At the EAM (force field) level, intermetallic WPdAu3 [Cm] shows a volume of 16.9 Å³ per atom. At the PBEsol level, InAu3Sb [Pmmn] shows a volume of 20.7 Å³ per atom. At the r2SCAN+rVV10 level, the barium strontium titanium oxide BaSrTi2O6 [P4mm] shows a volume of 12.3 Å³ per atom. At the PET-OMAD-S (machine-learned potential) level, intermetallic Zr4RuRh [P4/mmm] shows a volume of 18.5 Å³ per atom. According to PBEsol, intermetallic Hf5NbRu6 [Immm] has a volume of 16.3 Å³ per atom. At the PBEsol level, CdHg2SeTe2 [Cmc2_1] shows a volume of 32.3 Å³ per atom. According to PBEsol, AlAs2Ga3InP3 [Cm] has a volume of 22.2 Å³ per atom. At the r2SCAN+D3(BJ) level, Al2SnBr6 [R3] shows a volume of 32.9 Å³ per atom. According to PBEsol, FrLiPo2Zn [I-4m2] has a volume of 33.1 Å³ per atom. According to MEAM (force field), intermetallic Mn5Co2 [C2/c] has a volume of 11.8 Å³ per atom. According to HSE06, the rubidium palladium hydride Rb2PdH2 [I4/mmm] has a volume of 24.3 Å³ per atom. According to PET-OMat-S+D3(BJ) (machine-learned potential), the magnesium zinc telluride MgZnTe2 [Pm] has a volume of 30.6 Å³ per atom.